{"compound": "AlH2(N(CH3)2) adsorbed on Al-terminated D023-ZrAl3(110)", "method": "detailed balance with unit sticking on rev-vdW-DF2", "remark": "this method missed its lab check on binding energies", "log10 of the desorption rate constant in s⁻¹ (200 °C)": -8.1, "log10 of the desorption rate constant in s⁻¹ (300 °C)": -3.5, "log10 of the desorption rate constant in s⁻¹ (400 °C)": -0.4}